Calculated properties

Formula & Case & Theory & Remark & Work-function difference, modified minus unmodified surface [eV] \\
\hline
initially bare NiAl(110), after adsorbing 8.7 O per nm² & 0.92 nm² cell & RPBE//r²SCAN+rVV10 & a rebuilt layer, which a real surface needn't reach; r2SCAN+rVV10 missed its lab check on level shifts & 0.64 \\